Calculated properties

| Formula | Space group | Case | Theory | Remark | Result | expt. |
|---|---|---|---|---|---|---|
| tetragonal silver indium diselenide | - | - | PBE0 | - | calculated bandgap 1.58 eV | band gap 1.2 eV (chalcopyrite, direct) |
| CaSnF2I2 | P4mm | - | SCAN | doubtful | hole effective mass (harmonic mean over directions) 1.046 m₀ | - |
| Mg2SnGeO6 | Cm | 1/1 superlattice | r2SCAN | - | electron band mass 0.30 m₀ | - |
| Mg3Sb2As2P2 | P-42m | 2 + 2 superlattice | r2SCAN | - | density 3.645 g/cm³; ⟨d_NN⟩ 2.667 Å; a 6.208 Å; lattice parameter c 12.49 Å; mean nearest-neighbour (NN) distance of phosphorus for a coordination number of 5 2.654 Å; mean nearest-neighbour (NN) distance of arsenic for a coordination number of 5 2.726 Å | - |
| indium monoselenide | - | isolated sheet, bilayer, one layer rotated by 180°, Se at the hollow site | HSEsol | - | calculated bandgap 1.61 eV | - |
| Co2NiPdSi3Ge | Pm | 1/1 superlattice | PBE | - | density 7.004 g/cm³; ⟨d_NN⟩ 2.315 Å; a 5.367 Å; b 3.231 Å; lattice parameter c 6.014 Å; angle between the a and c axes of the conventional cell 90.67 deg | - |
| HfZrTi2Si2Ge2 | Pm | 1/1 superlattice | PET-OMAD-S (machine-learned potential) | - | bulk modulus K 135 GPa | - |
| TiTaC | Cmmm | - | PET-OMat-S (machine-learned potential) | - | enthalpy of formation -0.62 eV atom⁻¹ | - |